DFT results

Task: estimate the HISS result for an O vacancy with added H near the interface of HfO2 on Si(001) (1.1 Å into the amorphous HfO2 from interface 1, the upper (001) face of Si against HfO2) (remark: one site in one model; includes a wider rearrangement of the stack; its depth differs with its charge; the same calculation in HSE06 missed its lab check).
Answer: transition level above valence band of Si (+1/-1) 1.35 eV